{"formula": "gamma-SnF2", "case": "(001) face, d_slab = 6.2 Å", "xc": "DFT-PBEsol", "mean NN distance [Å]": 2.129, "film thickness measured between the outermost atomic centers [Å]": 4.311, "closest atom–atom distance [Å]": 2.060}